With DFT-HSE06, we obtain for the (0 0 1) surface plane of Y-Pt-In compound Y2Pt2In3 in C2/m, no. 12 (film thickness 20.3 Å) (remark: doubtful: it includes the strain energy of another functional's geometry) a surface formation energy of 1.1 J/m^2. Calculations on the (0 1 0) surface plane of Ag-Cu-Ni-Sn compound AgCuNiSn in P21/m, no. 11 (film thickness 6.5 Å) with DFT-PBEsol yield a surface formation energy of 1.1 J/m^2. Calculations on AsP3S2Te4 in Cm, no. 8 with rVV10 yield a bulk modulus B0 of 22 GPa. Calculations on V5MnRu4 in P4/mmm with SevenNet-0 (machine-learned potential) yield a ΔEf of -0.3 eV per atom. Calculations on a neutral He interstitial in LaAg2O4 in I41/a (28-atom cell) with rev-vdW-DF2 yield an electronic DOS in a window of about ±0.4 eV centered on the Fermi energy of 0.462 states/eV per atom. Calculations on MnSe4SiTl2(1 0 0) in I-42m, no. 121 (film thickness 7.9 Å) with DFT-PBEsol (remark: not the ground state) yield an EA of 4.9 eV. Calculations on the (1 1 1) surface plane of palladium nickel nitride (Pd2Ni6N) in Fm-3m, no. 225 (film thickness 8.4 Å) with BLYP (remark: doubtful: it includes the strain energy of another functional's geometry) yield a surface formation energy of 1.3 J/m^2. Calculations on InO3Si in P-31m, no. 162 with SevenNet-l3i5 (machine-learned potential) yield a bulk modulus B0 of 126 GPa.